- Rb4H4TeS3 in Cm: DFT (r2SCAN) lowest optical phonon at the zone centre (negative if imaginary) 31.60 cm⁻¹, mean electronic relative permittivity 3.379, long-wavelength refractive index (mean over directions) 1.838
- ordered ZnSe$_{0.8}$Te$_{0.2}$ in No. 119, (100) in-plane biaxial strain of +1%: PET-OMAD-S+D3(BJ) (machine-learned potential) lowest optical phonon at the zone centre (negative if imaginary) 44.17 cm⁻¹
- Ca$_{2}$SiGeO$_{6}$ in No. 225, lattice parameters set to Sr$_{2}$SiGeO$_{6}$ values: DFT (r2SCAN) lowest optical phonon at the zone centre (negative if imaginary) -167.2 cm⁻¹, mean electronic relative permittivity 3.830, long-wavelength refractive index (mean over directions) 1.957, birefringence (extraordinary less ordinary index) 0.000
- TeN$_{2}$ in No. 227: DFT (PBEsol) lowest optical phonon at the zone centre (negative if imaginary) -256.7 cm⁻¹
- ScBS3 in C2/m: PET-OMAD-S (machine-learned potential) lowest optical phonon at the zone centre (negative if imaginary) 126.0 cm⁻¹
- AlGa$_{2}$Ni$_{2}$ in No. 164, (0001) in-plane biaxial strain of -0.5%: PET-OMAD-S (machine-learned potential) lowest optical phonon at the zone centre (negative if imaginary) 148.0 cm⁻¹
- N$_{2}$O in No. 62: PET-OMAD-S+D3(BJ) (machine-learned potential) lowest optical phonon at the zone centre (negative if imaginary) -75.73 cm⁻¹
- Pt$_{4}$SnS$_{3}$Se$_{7}$ in No. 156: r2SCAN+rVV10 lowest optical phonon at the zone centre (negative if imaginary) 16.68 cm⁻¹